According to r2SCAN+rVV10, Ti replacing Rh in rhombohedral RhAcH6 (R-3m, #166) (1 in 4) has a total magnetic moment per cell of 1 Bohr magnetons and a largest on-site spin moment of 0.536 Bohr magnetons.